{"compound": "bare Ru(0001)", "system": "reaction Hf(NEtMe)4 → C12H31HfN4* + H* (by C-H scission; Hf(NEtMe)4 = tetrakis(ethylmethylamido)hafnium) at a full inhibitor layer of trimethoxy(propyl)silane (bound by Si(nPr)(OMe)3 → SiC6H15O3* + ½ H2; 1.9 per nm²), 1.57 nm² cell", "method": "r²SCAN+rVV10", "remark": "an unconfirmed saddle; the inhibitors move aside, over an unknown barrier", "Bader charge of the reacting C atom at the transition state [e]": -0.16, "Bader charge of the reacting H atom at the transition state [e]": -0.06}